monoclinic tungsten molybdenum nitride (W2MoN3) (Cm), (010) surface plane, 5.7-Å-thick slab by PBE -> electron work function 4.4 eV